{"compound": "chalcopyrite CuAlS2", "space_group": "I-42d", "method": "DFT (r2SCAN)", "temperature derivative of the energy gap near 300 K at constant lattice parameters, from r2SCAN lattice dynamics [meV/K]": -0.299}